Fe2AgSe2 in No. 139 by PBEsol+DMFT → calculated energy band gap 0.00 eV
Sr4Au4AsPBi2 in No. 156 by DFT-PBEsol → enthalpy of formation -0.79 eV atom⁻¹
CaNbO2 in R-3m by DFT-r2SCAN → D(E) averaged from about 0.4 eV below to about 0.4 eV above E_F 0.278 states/eV per atom
C8H5NiS5 in P21, at 6 GPa by rVV10 (remark: without LO-TO splitting) → highest phonon wavenumber at q = 0 (without LO–TO splitting) 3224 1/cm